intermetallic Zr2CrAg (space group #123), under biaxial strain of -2% in the (001) plane by DFT (r2SCAN) -> theoretical band gap 0.00 eV
Sn2P3O10 (space group #8), with the lattice vectors of Pb2P3O10 by DFT (r2SCAN) -> theoretical band gap 0.00 eV